Calculated properties

When willemite-II silicon nitride is calculated with PBE0@PBE, the computed bandgap is 6.2 eV. In the lab, Si3N4 (amorphous) shows a band gap of 4.8 eV (photoelectron spectroscopy).
When tetragonal Ge₃Si₇ in No. 119 is calculated with PET-OMat-S (machine-learned potential), the single-crystal elastic constant C44 is 66.01 GPa, the polycrystalline Poisson's ratio ν (Hill average) is 0.210, the empirically predicted hardness HV is 8.405 GPa, the longitudinal sound velocity vl (polycrystalline) is 6.852 km/s, the isotropic aggregate VS is 4.152 km/s and the θD^el is 492.7 K.
When tetragonal In₄PAs₃ in No. 121 is calculated with GFN1-xTB (tight binding), the shear modulus (VRH average) is 16.26 GPa, the isotropic Young's modulus in the Voigt–Reuss–Hill (VRH) scheme is 44.47 GPa, the single-crystal elastic constant C11 is 70.64 GPa, the single-crystal elastic constant C12 is 48.84 GPa, the single-crystal elastic constant C13 is 48.90 GPa and the single-crystal elastic constant C33 is 70.29 GPa.
We ran DFT-r2SCAN on antifluorite magnesium plumbide (at p = 6 GPa) (remark: doubtful: the gap is so narrow that the bands may be inverted) and found that its harmonic average of the effective mass of holes over crystal directions is 0.136 m_e. Experimentally, Mg2Pb (Fm-3m) at ambient pressure has a hole mass of 0.35 m_e.
We ran DFT-HSE06 on trigonal CdMgAsCl in No. 156 and found that its computed bandgap is 0.4 eV.
We ran DFT-PBE on Fe3AlO6 in R3 (-1.6% uniaxial strain along [0001]) and found that its average volume per atom is 10 A^3/atom.
When tetragonal RbSrBr₂I in No. 123 is calculated with PET-OMAD-S (machine-learned potential), the formation energy is -1.9 eV atom⁻¹.
We ran PET-OMat-S+D3(BJ) (machine-learned potential) on rhombohedral antimony telluride in No. 166 and found that its single-crystal elastic constant C44 is 21.87 GPa.
We ran SevenNet-0 (machine-learned potential) on rhombohedral Ru₂CoIrSi₈ in No. 166 (remark: without LO-TO splitting) and found that its highest phonon wavenumber at q = 0 (without LO–TO splitting) is 336 cm^-1.
When ZB indium phosphide (+3% equibiaxial strain in (001), other strain components zero) is calculated with PBE+D3(BJ), the strain energy is 19.24 meV/atom and the average in-plane stress (tensile positive) is 3.733 GPa.
We ran DFT-PBEsol on PtIrGeSi in Pmn21 (-2% uniaxial strain along [010]) and found that its longest Pt–neighbour distance in the first coordination sphere is 3.041 Å and its mean transverse strain ε_trans is 0.644 %.
When a 2D slab of W₃S₅Se (uniaxial ε = +0.75% along the shortest lattice translation) is calculated with DFT-PBEsol, the computed minimum direct energy gap is 1.857 eV.